{"formula": "amorphous Si₃N₄ film surface with NH₂ and NH site densities of 4.3 and 4.3 nm⁻², respectively", "case": "reaction Mo(CO)6 → Mo(CO)5* + CO at a full inhibitor layer of 1,2,4-triazole (bound by triazole + NH2* → C2H2N3* + NH3; 3.4 per nm²), less one molecule per cell,, 1.16 nm² supercell, gas pressure 10 Pa", "xc": "transition-state theory on rev-vdW-DF2//r²SCAN+rVV10", "remark": "not checked against measurements; its edge-sharing tetrahedra may be unusually reactive; one patch of a glass that a learned potential made; the slab has a lower form; with estimated vibrations", "decadic logarithm of the rate coefficient in s⁻¹ for reaction out of the adsorbed state at 250 °C": -3.4}
{"formula": "a-SiO₂ with an OH site density of 4.1 sites/nm²", "case": "reaction O-H* + Ru(tmm)(CO)3 → O-Ru(CO)3(tmm·H)* (Ru(tmm)(CO)3 = tricarbonyl(trimethylenemethane)ruthenium) at a full inhibitor layer of butylphosphonic acid (bound by BuPO3H2 + OH* → PC4H10O3* + H2O; 3.4 per nm²), less one molecule per cell,, 1.45 nm² supercell, gas pressure 10 Pa", "xc": "transition-state theory on optB88-vdW//r²SCAN+rVV10", "remark": "not checked against measurements; one patch of a glass that a learned potential made; the slab has a lower form; with estimated vibrations", "decadic logarithm of the rate coefficient in s⁻¹ for reaction out of the adsorbed state at 250 °C": -3.3}
{"formula": "clean W(110)", "case": "reaction HfCp(NMe2)3 → Hf(C5H5)(NMe2)2* + NMe2* (HfCp(NMe2)3 = (cyclopentadienyl)tris(dimethylamido)hafnium) at a full inhibitor layer of ethanethiol (bound by EtSH → C2H5S* + ½ H2; 6.1 per nm²), less one molecule per cell,, 1.48 nm² supercell, gas pressure 10 Pa", "xc": "transition-state theory on rev-vdW-DF2//r²SCAN+rVV10", "remark": "not checked against measurements; from a constrained structure, not a true saddle; the inhibitors move aside, over an unknown barrier; with estimated vibrations", "decadic logarithm of the rate coefficient in s⁻¹ for reaction out of the adsorbed state at 250 °C": -23.5}
{"formula": "clean Ru(0001)", "case": "reaction Hf(NEtMe)4 → Hf(NEtMe)3* + NEtMe* (Hf(NEtMe)4 = tetrakis(ethylmethylamido)hafnium) at a full inhibitor layer of aniline (bound by aniline → C6H6N* + ½ H2; 1.9 per nm²), 1.57 nm² supercell, gas pressure 10 Pa", "xc": "transition-state theory on rev-vdW-DF2//r²SCAN+rVV10", "remark": "not checked against measurements; with estimated vibrations", "decadic logarithm of the rate coefficient in s⁻¹ for reaction out of the adsorbed state at 250 °C": -5.7}
{"formula": "amorphous HfO2 with 6.7 OH per nm²", "case": "reaction [C2H3O2]* + Hf(NEtMe)4 → NEtMe* + [C2H3O2]Hf(NEtMe)3* (Hf(NEtMe)4 = tetrakis(ethylmethylamido)hafnium) at a full inhibitor layer of acetic acid (bound by AcOH + OH* → C2H3O2* + H2O; 6.7 per nm²), less one molecule per cell,, 1.19 nm² cell, gas at 10 Pa", "xc": "transition-state theory on HSE06-D3(BJ)//r²SCAN+rVV10", "remark": "not checked against measurements; an unconfirmed saddle; crowded by its periodic images; one patch of a glass that a learned potential made; with estimated vibrations", "decadic logarithm of the rate coefficient in s⁻¹ for reaction out of the adsorbed state at 250 °C": -6.6}
{"formula": "OH-covered Cu₂O(100) (5.6 bridging OH per nm²), a model for native Cu oxide", "case": "reaction Si(nPr)(OMe)3 → Si(nPr)(OMe)2* + OMe* (Si(nPr)(OMe)3 = trimethoxy(propyl)silane), 1.43 nm² supercell, gas pressure 10 Pa", "xc": "transition-state theory on rev-vdW-DF2//r²SCAN+rVV10", "remark": "this method missed its lab check on sticking probabilities; a lower path may exist; with estimated vibrations", "decadic logarithm of the rate coefficient in s⁻¹ for reaction out of the adsorbed state at 250 °C": -0.5}
{"formula": "amorphous TiO₂ surface with 4.1 OH groups per nm² after chemisorption of Mo(CO)₆ as Mo(CO)₅* with elimination of CO", "case": "reaction Mo(CO)5* + H2 → Mo(CO)4(H2)* + CO, 1.46 nm² supercell, gas pressure 10 Pa", "xc": "transition-state theory on HSE06-D3(BJ)//r²SCAN+rVV10", "remark": "not checked against measurements; one patch of a glass that a learned potential made; the ligand could probably leave far faster unaided", "decadic logarithm of the rate coefficient in s⁻¹ for reaction out of the adsorbed state at 250 °C": 3.6}
{"formula": "clean Mo(110)", "case": "reaction [C4H9S]* + AlEt3 → Et* + [C4H9S]AlEt2 (AlEt3 = triethylaluminium) at a full inhibitor layer of butanethiol (bound by BuSH → C4H9S* + ½ H2; 5.9 per nm²), 1.54 nm² supercell, gas pressure 10 Pa", "xc": "transition-state theory on optB88-vdW//r²SCAN+rVV10", "remark": "not checked against measurements; from a constrained structure, not a true saddle; with estimated vibrations", "decadic logarithm of the rate coefficient in s⁻¹ for reaction out of the adsorbed state at 250 °C": -27.6}
{"formula": "H-terminated Si(100)-(2×1), one H per surface dimer atom", "case": "reaction SiHCl3 → SiHCl2* + Cl* (opening one of the surface's Si-Si bonds), 1.18 nm² supercell, gas pressure 10 Pa", "xc": "transition-state theory on optB88-vdW//r²SCAN+rVV10", "remark": "r2SCAN+rVV10 missed its lab check on sticking probabilities; a lower path may exist; with estimated vibrations", "decadic logarithm of the rate coefficient in s⁻¹ for reaction out of the adsorbed state at 250 °C": -9.8}
{"formula": "model native oxide of Mo: a-MoO₃, 4.1 OH nm⁻²", "case": "reaction Hf(NO3)4 → Hf(NO3)3* + NO3*, 1.46 nm² supercell, gas pressure 10 Pa", "xc": "transition-state theory on ωB97M-V//r²SCAN+rVV10", "remark": "r2SCAN+rVV10 missed its lab check on sticking probabilities; a higher saddle may lie on the way; an unconfirmed saddle; an upper limit; one patch of a glass that a learned potential made; with estimated vibrations", "decadic logarithm of the rate coefficient in s⁻¹ for reaction out of the adsorbed state at 250 °C": 0.6}
{"formula": "a-Al₂O₃ with an OH site density of 7.2 sites/nm²", "case": "reaction MoCl5 → MoCl4* + Cl* at a full inhibitor layer of acetic acid (bound by AcOH + OH* → C2H3O2* + H2O; 5.4 per nm²), 1.11 nm² supercell, gas pressure 10 Pa", "xc": "transition-state theory on optB88-vdW//r²SCAN+rVV10", "remark": "not checked against measurements; from a constrained structure, not a true saddle; one patch of a glass that a learned potential made; the reference layer relaxed to a lower form; the slab has a lower form; with estimated vibrations", "decadic logarithm of the rate coefficient in s⁻¹ for reaction out of the adsorbed state at 400 °C": -16.3}
{"formula": "amorphous Si2N2O with 1.7 NH2, 3.4 OH and 3.4 NH per nm²", "case": "reaction N-H* + GeH4 → N-GeH3* + H2, 1.18 nm² cell, gas at 10 Pa", "xc": "transition-state theory on HSE06-D3(BJ)//r²SCAN+rVV10", "remark": "r2SCAN+rVV10 missed its lab check on sticking probabilities; its edge-sharing tetrahedra may be unusually reactive; one patch of a glass that a learned potential made; the slab has a lower form; with estimated vibrations", "decadic logarithm of the rate coefficient in s⁻¹ for reaction out of the adsorbed state at 250 °C": -6.2}
{"formula": "Si0.5Ge0.5(100)-(2×1), with one H on each dimer atom", "case": "reaction Ge-H* + aniline → Ge-NHPh* + H2, 1.22 nm² cell, gas at 10 Pa", "xc": "transition-state theory on HSE06-D3(BJ)//r²SCAN+rVV10", "remark": "r2SCAN+rVV10 missed its lab check on sticking probabilities; from a constrained structure, not a true saddle; one random arrangement of the alloy; with estimated vibrations", "decadic logarithm of the rate coefficient in s⁻¹ for reaction out of the adsorbed state at 250 °C": -8.2}